{"compound": "elementary step C2H2* → 2CH* on the Mo(111) surface", "method": "harmonic transition-state theory on rev-vdW-DF2", "remark": "this method missed its lab check on barriers; the saddle has no imaginary mode on a rigid slab", "decadic logarithm of the forward rate coefficient in s⁻¹ at 200 °C": 3.1, "decadic logarithm of the forward rate coefficient in s⁻¹ at 300 °C": 5.0, "decadic logarithm of the forward rate coefficient in s⁻¹ at 400 °C": 6.3, "log10 of the backward rate constant in site⁻¹ s⁻¹ at 300 °C and unit coverages": 5.0, "log10 of the reaction probability per incident gas molecule at 300 °C": 0.0}
{"compound": "elementary step CCHC(C)CHC* + * → CCHCCHC* + C* on Ru(10-11)", "method": "harmonic transition-state theory on RPBE//rev-vdW-DF2", "decadic logarithm of the forward rate coefficient in s⁻¹ at 200 °C": -3.3, "decadic logarithm of the forward rate coefficient in s⁻¹ at 300 °C": -0.3, "decadic logarithm of the forward rate coefficient in s⁻¹ at 400 °C": 1.8, "log10 of the backward rate constant in site⁻¹ s⁻¹ at 300 °C and unit coverages": -2.2}